Simulation summary

* aqueous [In(C3H2O4)3]³⁻ ion, octahedral, singlet, ligand bound by 6 carboxyl O; ligand, in any protonation state: malonate: ωB97M-V/SMD//B3LYP-D4 with no outer waters minimum WBI of the In–O bonds to the ligand's carboxyl donor atoms 0.35, highest In–O(carboxyl) Wiberg bond order 0.36